Calculations on interstitial Ni in diamond cubic Si (Fd-3m) (neutral) with DFT-r2SCAN (remark: rough, as an atom is too loosely held to be harmonic) yield an on-site force constant of Ni along the softest direction of 1.1 eV/Å², an intermediate principal value of the onsite force-constant tensor Φ$_{ii}$ of the nickel atom of 8.2 eV/Å² and an on-site IFC of Ni (stiffest axis) of 8.2 eV/Å².